Simulation summary

Q: What does PBE give for N substituting for C (site 4 of 6) in WSi2C3 (space group P3m1) (1 in 24)?
A: The energy of substitution is -1.16 eV.

Q: What does PBEsol give for the (0001) surface of C40 TaSi2 (space group P6222) (11.0 Å film)?
A: The work function φ is 4.27 eV.
In experiments on TaSi2 (P6222), the work function is 4.71 eV (298 K).

Q: What does PBE give for Sc2GaAlN4 (space group Pm)?
A: The static relative permittivity is 12.6.

Q: What does PBEsol give for the NbWSi₄ (010) surface (space group P2₁/m) (9.1 Å thin film)?
A: The surface formation energy is 2.37 J m⁻².